DFT results

trigonal C1 Ru1 Ti1 V1 (No. 164) was studied in DFT-HSE06, where its calculated band gap equals 0.0 eV. trigonal Al3 Ni2 Rh1 (No. 164) was studied in SevenNet-l3i5 (machine-learned potential) (remark: without LO-TO splitting), where its maximum zone-center phonon frequency (no LO-TO splitting) equals 316 cm-1. rhombohedral Ba3 O8 Sb2 (No. 166) (with the lattice vectors of Ba3As2O8) was studied in DFT-HSE06, where its calculated band gap equals 4.8 eV. WNi6Zn (P4/mmm) (-1% biaxial strain in the (001) plane) was studied in DFT-PBEsol, where its electronic DOS in a window of about ±0.2 eV centered on the Fermi energy equals 0.260 states/eV per atom, its strain energy equals 2.328 meV atom⁻¹ and its direction-averaged in-plane stress σ_ip (positive for tension) equals -3.375 GPa. Zn3PCl3 (Pm) was studied in RS-DDH, where its calculated band gap equals 3.5 eV. orthorhombic ordered CaTe0.2Se0.8 (No. 71) was studied in PBEsol+D3(BJ) (remark: doubtful), where its m_e* equals 0.40 mₑ. Within DFT-PBEsol, TiSnSe2Te2 (C2/m) (on the lattice of HfSnSe2Te2) is found to have an electronic DOS in a window of about ±0.2 eV centered on the Fermi energy of 0.503 states/eV per atom. Within DFT-r2SCAN, rhombohedral Au3 Sc4 Tl1 (No. 166) (P = 3 GPa) is found to have a calculated band gap of 0.0 eV. monoclinic K2 Li2 O4 Th1 (No. 12) (-2.25% biaxial (001) strain at constant perpendicular cell length) was studied in MVS, where its calculated minimum direct band gap equals 4.295 eV. Within DFT-HSE06, cubic Cu1 La2 Pd1 (No. 225) is found to have a ν_H of 0.361, a longitudinal sound velocity v_l (polycrystalline) of 3.400 km/s, an aggregate shear-wave velocity V_S of 1.583 km/s and a θ_D from elastic constants of 181.6 K. monoclinic S3 Se1 Te3 Y4 (No. 5) was studied in DD-RSH-CAM, where its calculated band gap equals 2.3 eV. Within DFT-r2SCAN, InAl2NAs2 (I-4m2) (+3% biaxial strain in the (001) plane, other dimensions held) is found to have a strain energy of 22.41 meV atom⁻¹ and a direction-averaged in-plane stress σ_ip (positive for tension) of 5.946 GPa.